additional F atom in a-Ta36Si14N50, in one cell, at the most stable site, with nearby atoms Ta 2.07, Ta 2.09, N 2.49 Å away by DFT-r2SCAN (remark: a learned potential made the glass) => ν_min of the three F modes (host fixed) 327 cm^-1, frozen-host F vibrational frequency ν2 (second of three in ascending order) 411 cm^-1, F vibrational frequency (frozen host, highest of three modes) 432 cm^-1
additional F atom in a-Ta4N5, most stable position in a single cell, tantalum neighbors at 2.08, 2.27 and 2.30 Å by DFT-r2SCAN (remark: a most stable site has a host atom moved to another place, and a lower one may have been missed; a learned potential made the glass) => ν_min of the three F modes (host fixed) 259 cm^-1, frozen-host F vibrational frequency ν2 (second of three in ascending order) 334 cm^-1, F vibrational frequency (frozen host, highest of three modes) 444 cm^-1
additional F atom in a-MoN, in one cell, at the most stable site, with nearby atoms Mo 2.14, Mo 2.16, N 2.53 Å away by DFT-r2SCAN (remark: a learned potential made the glass) => ν_min of the three F modes (host fixed) 238 cm^-1, frozen-host F vibrational frequency ν2 (second of three in ascending order) 256 cm^-1, F vibrational frequency (frozen host, highest of three modes) 414 cm^-1
transition state for diffusion of F into the Al-terminated γ-TiAl(110) surface, indices of the four-atom cell, 1.5 F atoms/nm², between its most stable site up to 2.15 Å deep and that 2.15 to 5 Å deep by rev-vdW-DF2 => vibrational wavenumber of F in the frozen host (lower of two modes normal to the path) 323 cm^-1, larger of the two fluorine normal-mode frequencies transverse to the reaction path with the host immobilized 512 cm^-1